- Ba1 Fe1 K1 O3 (Cmce): DFT-HSE06 high-frequency dielectric constant 3.38, refractive index n 1.84, optical anisotropy Δn 0.044, sub-gap reflectivity R 0.087, electronic part of the polarisability (α_el) 11.3 Å³ per formula unit